Computed values

According to SevenNet-l3i5 (machine-learned potential), CoFe4(0001) surface [R-3m] (thickness t = 4.1 Å) (remark: doubtful) has a surface energy of 2.1 J/m2.
According to PET-OMAD-S (machine-learned potential), ordered Ta0.5Nb0.5Sb(100) surface [Imm2] (thickness t = 3.7 Å) has a surface energy of 1.5 J/m2.
At the r²SCAN+rVV10 level, AlMnCrSb(001) surface [P2_1] (thickness t = 9.9 Å) (remark: doubtful: it includes the strain energy of another functional's geometry) shows a surface energy of 0.8 J/m2.
According to MACE-MPA-0 (machine-learned potential), the (001) surface of ZrOS [P213] (8.6 Å film) has a surface energy of 1.4 J/m2.
At the r2SCAN level, a (001)-oriented surface of ullmannite (nickel antimony sulfide) (thickness t = 8.8 Å) (remark: doubtful: it includes the strain energy of another functional's geometry) shows a surface energy of 0.5 J/m2.
According to r2SCAN, Nb3TiC2N2(11-20) surface [P-6m2] (thickness t = 4.6 Å) has a surface energy of 3.0 J/m2.
According to PBE, a (11-20)-oriented surface of zinc silicon nitride (ZnSiN2) [P3m1] (thickness t = 6.2 Å) has a surface energy of 1.0 J/m2.
At the PET-OMat-S (machine-learned potential) level, Fe2YB2(100) surface [I4/mmm] (thickness t = 3.6 Å) shows a surface energy of 2.2 J/m2.